Computed values

Task: estimate the r²SCAN+D4 result for H2BPO5 (space group P1).
Answer: shear modulus G 31 GPa and E-modulus 71 GPa

Task: estimate the r²SCAN result for Be2TiN2 (space group P63/mmc, #194).
Answer: shear modulus G 221 GPa and E-modulus 511 GPa

Task: estimate the r²SCAN result for LiSr2IrO6 (space group Cmc21, #36).
Answer: shear modulus G 35 GPa and E-modulus 93 GPa

Task: estimate the r²SCAN result for Ti7Al13 (space group Pmmm).
Answer: shear modulus G 88 GPa and E-modulus 212 GPa

Q: What does r²SCAN give for Ni2AlSi (space group Fm-3m, #225)?
A: The shear modulus G is 68 GPa and the E-modulus is 184 GPa.

Task: estimate the r²SCAN+rVV10 result for SrLaInSeS3 (space group Pmc21, #26).
Answer: shear modulus G 28 GPa and E-modulus 74 GPa

Q: What does r²SCAN+rVV10 give for FrAt (francium astatide) (space group Pm-3m, #221)?
A: The shear modulus G is 8 GPa and the E-modulus is 20 GPa.

Q: What does r²SCAN give for CaGa2N2 (space group R-3m)?
A: The shear modulus G is 100 GPa and the E-modulus is 240 GPa.

Task: estimate the r²SCAN result for MgPt (space group P4/mmm, #123).
Answer: shear modulus G 67 GPa and E-modulus 172 GPa

Q: What does r²SCAN give for La2PtSi2 (space group C2/m, #12)?
A: The shear modulus G is 41 GPa and the E-modulus is 104 GPa.

Q: What does r²SCAN give for Zr8AgAl2Pb4N4 (space group Pm, #6)?
A: The shear modulus G is 38 GPa and the E-modulus is 102 GPa.

Task: estimate the r²SCAN result for C15 TiFe2.
Answer: shear modulus G 90 GPa and E-modulus 223 GPa

Q: What does r²SCAN+rVV10 give for Bi2OF4 (space group Cmcm, #63)?
A: The shear modulus G is 34 GPa and the E-modulus is 91 GPa.

Task: estimate the r²SCAN result for Li17In21O40 (space group P1, #1).
Answer: shear modulus G 58 GPa and E-modulus 148 GPa

Task: estimate the r²SCAN+rVV10 result for CaYGaGeO6 (space group P21, #4).
Answer: shear modulus G 102 GPa and E-modulus 261 GPa

Task: estimate the r²SCAN result for Y2ThNi2 (space group C2/m, #12).
Answer: shear modulus G 26 GPa and E-modulus 70 GPa

Q: What does r²SCAN give for KTi3Mo10S26 (space group P-6, #174)?
A: The shear modulus G is 16 GPa and the E-modulus is 39 GPa.

Q: What does r²SCAN give for Sr5Ge3 (space group P4/ncc)?
A: The shear modulus G is 23 GPa and the E-modulus is 55 GPa.

Q: What does r²SCAN give for TaRh4Zn2 (space group Cmmm, #65)?
A: The shear modulus G is 106 GPa and the E-modulus is 269 GPa.

Q: What does r²SCAN give for NbV2Si (space group P42/mmc)?
A: The shear modulus G is 87 GPa and the E-modulus is 228 GPa.

Task: estimate the r²SCAN result for RhPtGe4 (space group P4/mmm, #123).
Answer: shear modulus G 23 GPa and E-modulus 66 GPa

Q: What does r²SCAN+rVV10 give for BaRuSn (space group P4/nmm, #129)?
A: The shear modulus G is 22 GPa and the E-modulus is 56 GPa.

Q: What does r²SCAN give for Y5Zr2N6F2 (space group R-3m, #166)?
A: The shear modulus G is 92 GPa and the E-modulus is 218 GPa.

Q: What does r²SCAN give for LiCr4N5 (space group P-1, #2)?
A: The shear modulus G is 155 GPa and the E-modulus is 379 GPa.

Task: estimate the PBEsol result for rutile-type chromium dioxide.
Answer: shear modulus G 120 GPa and E-modulus 313 GPa

Q: What does r²SCAN+U give for spinel cobalt rhodite?
A: The shear modulus G is 61 GPa and the E-modulus is 167 GPa.

Q: What does r²SCAN+rVV10 give for Ba3In2Sn2Br2 (space group P63/mmc, #194)?
A: The shear modulus G is 18 GPa and the E-modulus is 45 GPa.

Task: estimate the r²SCAN+rVV10 result for Ag2CdSnTe2Se2 (space group Fmm2).
Answer: shear modulus G 12 GPa and E-modulus 33 GPa

Q: What does r²SCAN give for Tl3Al5O12 (space group Ia-3d)?
A: The shear modulus G is 83 GPa and the E-modulus is 212 GPa.

Task: estimate the r²SCAN result for Ta2Ge3Si (space group P3112, #151).
Answer: shear modulus G 125 GPa and E-modulus 302 GPa

Task: estimate the r²SCAN result for Sc10Zr10Ru15Ag9Si (space group I4, #79).
Answer: shear modulus G 67 GPa and E-modulus 174 GPa

Q: What does r²SCAN+rVV10 give for CuAlTe2 (copper aluminum ditelluride) (space group I-42d, #122)?
A: The shear modulus G is 27 GPa and the E-modulus is 70 GPa.